Calculated properties

formula & system & method & remark & thermodynamic energy threshold E$_{thr}$ at 0 K [eV] \\
\hline
TaCl$_{4}$ + rearranged NC$_{4}$H$_{8}$⁺ + 2e⁻ channel in the electron ionization of gas-phase TaCl$_{4}$(NC$_{4}$H$_{8}$) & ligand: pyrrolidino & r2SCAN-D4//ωB97X-D3(BJ) & not checked against measurements & 8.63 \\